DFT results

| Crystal | Symmetry | System | Functional | WF [eV] | measured |
|---|---|---|---|---|---|
| tetragonal Rh8Ru(211) surface | I4/mmm, no. 139 | - | r²SCAN | 4.69 | - |
| monoclinic Zr2Y3N4(101) surface | C2/m, no. 12 | - | r²SCAN | 2.26 | - |
| tetragonal Ag2Pd5Th(114) surface | I4/mmm, no. 139 | - | r²SCAN+rVV10 | 4.22 | - |
| monoclinic Ni6FeZr2(100) surface | C2/m, no. 12 | - | r²SCAN | 3.92 | - |
| tetragonal Ga6AgBa(112) surface | P4/mmm, no. 123 | - | r²SCAN | 3.85 | - |
| monoclinic AlAg3Mg(31-2) surface | P21/c, no. 14 | - | r²SCAN | 4.25 | - |
| A15 IrMo3(100) surface | - | - | r²SCAN | 4.50 | - |
| HfCuSiAs | P4/nmm | (102) surface | GGA-PBEsol | 4.24 | - |
| tetragonal Cr5B3(102) surface | I4/mcm, no. 140 | nonmagnetic calculation | r²SCAN | 4.66 | Cr5B3 (I4/mcm): work function = 2.72 eV (thermionic emission) |
| rhombohedral AlFe3Sc2(01-12) surface | R-3m, no. 166 | - | r²SCAN | 3.55 | - |
| HfMoO4 | C2/m | (20-1) surface | GGA-PBEsol | 5.04 | - |
| A15 AlNb3(221) surface | - | - | r²SCAN | 3.91 | - |